Simulation summary

1. hexagonal strontium nickelate (P6₃mc, #186), -2.25% biaxial strain parallel to (11-20), zero out-of-plane strain: WC (remark: doubtful) average electron effective mass 1.25 m_0
2. tetragonal lithium aluminum diselenide (I-42d, #122): DFT-PBEsol average electron effective mass 0.40 m_0
3. orthorhombic TlAuS₂ (Cmcm, #63): DFT (r2SCAN) average electron effective mass 0.40 m_0
4. orthorhombic hafnium(IV) oxide (Pbcn, #60), uniaxial strain ε = +1.5% along [001]: MS-PBEl average electron effective mass 0.98 m_0